* rhombohedral BaZn2V2O8 (space group R-3): r²SCAN bulk over shear modulus 1.90, longitudinal sound speed 5.13 km/s, transverse sound speed 2.85 km/s, mean sound speed 3.18 km/s, Debye temperature 404 K, minimum lattice thermal conductivity 1.1 W/(m K)
* NiAuZn6 (space group P4/mmm): r²SCAN bulk modulus 125 GPa
* monoclinic Bi2NiZrO6 (space group P2_1/c): r²SCAN+U field gradient Vzz (Bi) -12.1 ×10²¹ V/m², field gradient's asymmetry (Bi) 0.80, quadrupole coupling size (Bi) 124 MHz, highest NQR line (Bi) 19.5 MHz, field gradient Vzz (Ni) -1.05 ×10²¹ V/m², field gradient's asymmetry (Ni) 0.54
* triclinic C20H14N2O (space group P-1): r²SCAN+rVV10 electrons per atom (filled shells, C 2p) 2.8, band centre from the valence band top (filled shells, C 2p) -4.78 eV, electrons per atom (filled shells, H 1s) 0.7, band centre from the valence band top (filled shells, H 1s) -5.75 eV, electrons per atom (filled shells, O 2p) 4.6, band centre from the valence band top (filled shells, O 2p) -3.45 eV
* orthorhombic SbOF3 (space group P2_12_12_1): r²SCAN energy of formation -2.13 eV/atom
* monoclinic Zn2TiO4 (space group C2/m): r²SCAN elastic constant (C46) 10.5 GPa
* monoclinic TbYO2(O2) (space group Cm): HSE06 (remark: 4f levels left out) theoretical band gap 5.67 eV
* hexagonal YMn3B2 (space group P6/mmm): r²SCAN reflectance (450 nm) 48 %, reflectance (550 nm) 48 %, reflectance (633 nm) 51 %, reflectance (650 nm) 52 %